a Si vacancy with added 4 H near the interface of Si3N4 on Si(001), 1.2 Å into the Si from interface 1 by HISS (remark: one site in one model; the defect moves or rebonds away from this site; includes a wider rearrangement of the stack; a nearby site is lower; a lower state of another sort isn't counted; its depth differs with its charge; not checked against measurements) => total energy gain from adding 4 free H atoms, charge state +2 throughout 12.41 eV